Compound, Symmetry, System, Method, Remark, Result
ordered Hf0.5Zr0.5N, P-6m2, "neutral vacancy on the N sublattice, 48 atoms per supercell, pure elements as reference", DFT (PBEsol), -, E_form 3.54 eV
Al2CoFe, Pmma, "Ge substituting for Al (next to 2 Co and 6 Fe), site fraction 1/16", r2SCAN meta-GGA, "doubtful: the cells may be in different spin or electronic states, so their differences needn't come from the stated change", ΔE_sub 0.17 eV